First-principles data

SiH4* → SiH3* + H* on Ru(0001) already carrying 11.8 × 10¹⁴ Si adatoms/cm², lateral cell area: 1.02 nm²; RPBE//rev-vdW-DF2 (remark: the surface itself rearranges; the layer rearranges into a lower form than its reference; the layer has a lower arrangement that the search missed); reverse activation barrier from the separately adsorbed products 1.68 eV
non-crystalline HfO2 with 6.7 surface OH groups per square nanometer, HfCl4 adsorbed on a full inhibitor layer of trimethoxy(propyl)silane (bound by Si(nPr)(OMe)3 + H* → SiC5H13O2* + CH4O; 2.5 per nm²), slab cell with a surface area of 1.19 nm²; ωB97M-V//r²SCAN+rVV10 (remark: not checked against measurements; includes a rearrangement of the surface; it binds more strongly between the inhibitors; one patch of a glass that a learned potential made); molecular adsorption energy (negative if bound) -1.30 eV
protonolysis reaction CrO2Cl2(g) + HCOOH(g) → CrO2(HCOO)Cl(g) + HCl(g); CCSD(T)//ωB97X-D3(BJ) (remark: the same calculation in ωB97M-V missed its lab check on transition metals' reaction enthalpies); reaction enthalpy at 298 K 31.4 kJ/mol
process e⁻ + In(CF3)3 → In(CF3)2 + CF3⁻ (dissociative attachment, gas phase); ωB97M-V//ωB97X-D3(BJ) (remark: not checked against measurements); thermochemical threshold energy at 0 K 0.70 eV
zinc-blende aluminum arsenide in F-43m, B substitutional on Al, each chemical potential set to the energy per atom of the pure element; rev-vdW-DF2 with HSE06 band edges (remark: not checked against measurements); formation energy with Fermi level in mid gap 1.93 eV; most stable charge with Fermi level in mid gap 0.00 e
dissociation of gaseous AuCl(PF3) into AuCl and PF3; ωB97M-V//ωB97X-D3(BJ) (remark: not checked against measurements); bond dissociation energy at 0 K 2.19 eV
YF3(010), reaction Y* + 3 F* + 3 HNMe2(g) → Y vacancy + Y(NMe2)3(g) + 3 HF(g) at a top Y atom (originally bonded to 8 F), 1.66 nm² cell; ωB97M-V//r²SCAN+rVV10 (remark: r2SCAN+rVV10 missed its lab check on which materials etch); overall reaction energy per atom removed 11.08 eV
amorphous indium gallium zinc oxide with an atomic ratio of In:Ga:Zn = 1:1:4, Zn atom (bonded to 4 O; 2.53 Å from the defect) at interstitial H (charge -1; as a hydroxyl; nearest metals Zn at 2.5 Å, Zn at 2.5 Å, Zn at 2.5 Å, Zn at 2.6 Å and Zn at 3.1 Å); LAK on r²SCAN geometries (remark: such values missed their lab check; a learned potential made the glass; metals trap two of the electrons, and in HSE06 such forms are almost never as stable as charge +1); quadrupole coupling C_Q of ⁶⁷Zn 18.3 MHz
indium gallium oxide (amorphous, 1 In per 5 Ga), O atom (bonded to 1 In and 2 Ga; 3.21 Å from the defect) at an O vacancy (charge +2; the missing O was bonded to 1 In and 2 Ga; nearest metals Ga at 2.0 Å, In at 2.4 Å, Ga at 2.5 Å, Ga at 3.4 Å and Ga at 3.7 Å); LAK on r²SCAN geometries (remark: such values missed their lab check; a learned potential made the glass; the structure isn't a minimum in HSE06; includes a lasting rearrangement of the glass); quadrupole coupling C_Q of ¹⁷O 3.03 MHz
non-crystalline Al2O3 carrying 7.2 OH per nm² of surface, Si atom (bonded to 2 H and I, and to O of the surface) of intact adsorbed SiH2I2, coverage 0.90 × 10¹⁴ cm⁻²; r²SCAN+rVV10 (remark: one small patch, and a learned potential made the glass; the surface is metastable, as it has a lower form; partly dissociated, with a bond stretched by over 18%; a bond of the surface opens); bond length Si-H 1.47 Å; bond length Si-I 2.45 Å; bond length Si-O (to the surface) 1.80 Å; height above the adsorbate-free surface's top heavy atom 0.3 Å
N_O defect in a-In-Ga-O (In/Ga = 1/2), avg. of 3 sites, 1 In + 2 Ga around the substituted O position; HSE06 (remark: a learned potential made the glass; not checked against measurements, and a related check on crystals missed; a single hole may be bound too weakly); effective correlation energy U 0.26 eV
3C-SiC (F-43m) with As on 0.926% of the Si sites (4.5×10²⁰ cm⁻³), periodic array of neutral dopants, at the undoped r2SCAN lattice, no spin-orbit coupling; r²SCAN (remark: not checked against measurements); Fermi level above the conduction band edge (undoped host with as many electrons in jellium) 0.305 eV
gas-phase reaction Ru(CO)4(PMe3) → Ru(CO)3(PMe3) + CO; a collision-limit estimate on ωB97M(2)//PBE0-D3(BJ) (remark: not checked against measurements); log10 of an upper bound on the high-pressure rate constant in s⁻¹ (200 °C) 2.2; log10 of an upper bound on the high-pressure rate constant in s⁻¹ (300 °C) 5.2; log10 of an upper bound on the high-pressure rate constant in s⁻¹ (400 °C) 7.2
amorphous SiO2 with 4.1 OH per nm², band of the N-C stretch of CH3 bonded to N (mixed with the skeletal bend at Hf bonded to three N and O; N-C stretch of CH2 bonded to C and N; the higher in wavenumber of 2 such; 2 modes per cell) at the reacting site before the step O-H* + O-Hf(NEtMe)3* → (O)2Hf(NEtMe)2* + HNEtMe (earlier: Hf(NEtMe)4 binds at O-H and loses NEtMe as HNEtMe), 1.5 nm² cell; r²SCAN+rVV10 (remark: not checked against measurements; one small patch, and a learned potential made the glass); infrared intensity (per cell, field normal to the surface) 0.8 km/mol
an antiparallel bilayer of SnS2 on ZrS2 in AbC AcB stacking, sites lettered from the bottom, anions in capitals, strained to a common lattice; rev-vdW-DF2 (remark: not checked against measurements); electrostatic potential step (vacuum above minus below) 30.4 mV; interlayer shear mode of rigid layers 19.7 cm-1; interlayer breathing mode of rigid layers 37.5 cm-1
gas-phase reaction Si(OMe)3(StBu) → Si(OMe)3(SH) + Me2C=CH2; PBE0-D3(BJ) (remark: not checked against measurements); activation enthalpy at 298 K (one step) 195.5 kJ/mol; activation entropy at 298 K and 1 bar (one step) 15 J/(mol K)
bond-breaking step Rh(CH2CHCH2)3* → Rh(CH2CHCH2)2(CH2CHCH)* + H* on hydrogen-precovered rhodium (111), 5.1 H nm⁻², lateral cell area: 1.57 nm²; harmonic transition-state theory on rev-vdW-DF2 (remark: this method missed its lab check on clean surfaces' barriers; any barrier to entering the layer is left out; may be too fast, as any rise to the separated fragments isn't counted); log10 of the reaction probability per collision from the gas (300 °C, if the layer doesn't block it) 0.0
CH3CH(CH)NC(CH3)NCH(CH2)CH3_ads on cobalt (0001); RPBE//rev-vdW-DF2 (remark: the same calculation in rev-vdW-DF2 missed its lab check); formation energy (against CH4(g), NH3(g) and H2(g)) 10.85 eV
neutral Ge atom interacting with a neutral La atom in vacuum, lowest-energy electronic solution found, interaction potential in units of the bare nucleus–nucleus Coulomb energy; scalar-relativistic r²SCAN (remark: not checked against measurements); screening function (0.3 Å apart) 0.120; screening function (0.35 Å apart) 0.0951; screening function (0.4 Å apart) 0.0751; screening function (0.45 Å apart) 0.0592; screening function (0.5 Å apart) 0.0478; screening function (0.6 Å apart) 0.0323
CH3* on Si-terminated t-WSi2(112); detailed balance with unit sticking on r²SCAN+rVV10//rev-vdW-DF2 (remark: the same calculation in rev-vdW-DF2 missed its lab check on binding energies); log10 of the desorption rate constant in s⁻¹ (200 °C) -13.0; log10 of the desorption rate constant in s⁻¹ (300 °C) -8.0; log10 of the desorption rate constant in s⁻¹ (400 °C) -4.4
Ni(cyclo[CCHCHCHCH])Cp adsorbed on Ni/Si-terminated NiSi(111); r²SCAN+rVV10//rev-vdW-DF2 (remark: the same calculation in rev-vdW-DF2 missed its lab check); formation energy (against Ni(s), CH4(g) and H2(g)) 11.07 eV
amorphous indium gallium zinc oxide with an atomic ratio of In:Ga:Zn = 2:1:1, O atom (bonded to 3 In; 3.80 Å from the defect) at an O vacancy (charge +2; the missing O was bonded to 3 In and 1 Zn; nearest metals In at 2.2 Å, In at 2.2 Å, In at 2.4 Å, Zn at 2.9 Å and In at 3.6 Å); r²SCAN (remark: not checked against measurements; a learned potential made the glass; includes a lasting rearrangement of the glass; without the cell's charged background, about 0.2 eV higher per unit of positive charge; with the core hole its sign may differ); initial-state O 1s binding-energy shift (relative to its element's mean in the defect-free film) -0.02 eV; initial-state O 1s binding-energy shift (relative to the same atom without the defect) 0.31 eV
an interstitial O2 molecule in amorphous In-Ga oxide (In:Ga = 2:1), at a site beside a void where it rests at charge 0 as a triplet O2 molecule, with O bonded to In at 2.46 Å, and O bonded to no metal; DD-PBE0 (remark: a learned potential made the glass; not checked against measurements, and a related check on crystals missed; one site in one model); transition level below conduction band (0/-2) 1.43 eV; transition level below conduction band (0/-1) 1.73 eV; transition level below conduction band (-1/-2) 1.12 eV
indium gallium oxide (amorphous, 1 In per 1 Ga), Ga atom (bonded to 4 O; 2.98 Å from the defect) at interstitial H (charge -1; as a hydroxyl; nearest metals In at 2.4 Å, Ga at 2.5 Å, In at 2.5 Å, In at 2.7 Å and Ga at 3.0 Å); LAK on r²SCAN geometries (remark: such values missed their lab check; a learned potential made the glass; metals trap two of the electrons, and in HSE06 such forms are almost never as stable as charge +1; includes a lasting rearrangement of the glass); quadrupole coupling C_Q of ⁷¹Ga -13.4 MHz